First-principles data

clean (110)-oriented InAs surface, reaction As4(g) → As4* (adsorption of a growth species), 1.57 nm² surface cell | HSE06-D3(BJ)//r²SCAN+rVV10 (remark: not checked against measurements) | adsorption energy E_ads (negative if bound) -1.22 eV
Σ5 (001) twist grain boundary in CsCl-type RhAl | DFT-r2SCAN (remark: not checked against measurements) | separation energy per unit area with respect to the crystal's relaxed free surfaces 4.30 J/m2 | bulk work of separation W_sep for the same planes as the GB 5.96 J/m2
amorphous In-Ga-Zn oxide (In:Ga:Zn = 3:1:1), O atom (bonded to 3 In and 1 Zn; 3.99 Å from the defect) at an O vacancy holding one H (charge +1; as H on metal; the missing O was bonded to 4 In; nearest metals In at 2.1 Å, In at 2.3 Å, In at 2.3 Å, In at 2.5 Å and In at 3.1 Å) | HSE06 on r²SCAN geometries (remark: such values missed their lab check; a learned potential made the glass) | electric quadrupole coupling constant C_Q of the O-17 nucleus 2.37 MHz
uncovered (100) face of Si0.5Ge0.5, reconstructed into asymmetric dimers with primitive (2×2) periodicity, surface Si atom (bonded to 3 Ge, and to F of the adsorbate; 0.5 Å below the adsorbate-free surface's top heavy atom) beside reacted SiF4 (split into F3Si (on Ge) and F (on Si)), coverage 0.82 × 10¹⁴ cm⁻² | r²SCAN ΔSCF on r²SCAN+rVV10 geometries (remark: its lab check passed, but had no case like this; one random arrangement of the alloy; other products may be lower) | BE(Si 2p3/2) relative to E_vac of the surface prior to adsorption (single-line experimental calibration) 105.33 eV | Si 2p3/2 chemical shift referenced to the substrate's own Si 2p3/2 line 1.12 eV | initial-state part of BE(Si 2p3/2) − BE(substrate Si 2p3/2) 0.77 eV | final-state (screening) contribution to the Si 2p3/2 binding energy shift from the substrate line 0.35 eV
amorphous La2O3, reaction La-O + H2 → La-H + H-O of one molecule with one La-O bond, at one 2.86 Å bond picked as typical, with the attacked La bonded to 8 O, and the leaving O to 4 La at angles of 92°, 93° and 159° to the bond | r²SCAN+rVV10 (remark: this method missed its lab check on reaction energies; a learned potential made the glass; other bonds change too; the search is unsure in glasses with a metal; the molecule falls apart with no barrier) | energy change on reaction, starting from the free gas and the gas-free glass (negative when favoured) 0.44 eV
CoCp2 adsorbed on α-cristobalite SiO2(101) with 4.9 F per nm², non-dissociative adsorption, θ = 0.61 nm⁻² | HSE06-D3//r²SCAN+rVV10 (remark: not checked against measurements) | binding energy to the surface (negative if bound) -0.47 eV
hydroxylated m-ZrO2(001), bridging OH 7.5 nm⁻², etch step *Zr + *OH + HF(g) + NH3(g) → *Zr-F + H2O(g) + NH3(g) (HF turning OH into H2O, with NH3 as the proton's relay), 1.07 nm² surface cell | rev-vdW-DF2//r²SCAN+rVV10 (remark: not checked against measurements; a higher saddle may lie on the way; a lower path may exist; the saddle covers only a later part of the step) | E_a from the start of the path 0.39 eV | E(TS) − E(separated reactants) -1.47 eV
AlH2(N(CH3)2) adsorbed on Al/Cu-terminated η2-CuAl(001) (axes b < c < a) | optB88-vdW//rev-vdW-DF2 (remark: the same calculation in rev-vdW-DF2 missed its lab check) | ΔE_ads (negative for stable adsorption) -2.63 eV | formation energy referenced to solid Al and gas-phase CH4, NH3 and H2 -0.48 eV
pristine Ir(111), Nb atom (bonded to 5 Cl, and to 3 Ir of the surface) of intact adsorbed NbCl5, coverage 0.98 × 10¹⁴ cm⁻² | r²SCAN+rVV10 | minimum Nb–Cl bond length 2.34 Å | maximum Nb–Cl bond length 2.59 Å | minimum adsorbate–substrate bond length d(Nb–Ir) 2.48 Å | longest adsorbate–surface Nb–Ir bond 2.95 Å | Δz above the uppermost heavy atom of the adsorbate-free surface 2.3 Å
4H-SiC (P63mc), O on C's site next to S on C's site, 4H polytype, charge +1, spin 1/2, on the hexagonal site of C and the hexagonal site of C, about C1 symmetry, nucleus: C with 4 Si at 1.88 to 1.89 Å, 4.73 Å from the atom with the most spin | DFT-HSE06 (remark: probably depends on the cell's size; sensitive to the k-mesh; rough, as it's sensitive to the k-mesh) | ¹³C hyperfine A-tensor eigenvalue closest to zero 36.1 MHz | principal ¹³C hyperfine coupling constant of intermediate magnitude 36.4 MHz | largest-magnitude principal value of the ¹³C hyperfine tensor 37.2 MHz | core polarisation term of the ¹³C isotropic HFCC 1.12 MHz
a-InGaO (In:Ga = 1:2), O atom (bonded to 1 In and 3 Ga at 1.91 to 2.16 Å), quenched structure 7, no defects | LAK on r²SCAN geometries (remark: such values missed their lab check; a learned potential made the glass) | electric quadrupole coupling constant C_Q of the O-17 nucleus -3.30 MHz
SiF3I* dissociation to SiF2I* + F* over Si-terminated HfSi(210) (lattice constants b < c < a) | optB88-vdW//rev-vdW-DF2 (remark: the same calculation in rev-vdW-DF2 missed its lab check; only an estimate, as no saddle converged) | transition-state energy relative to the adsorbed reactant 0.44 eV | E_TS relative to the gas-phase reactant -0.33 eV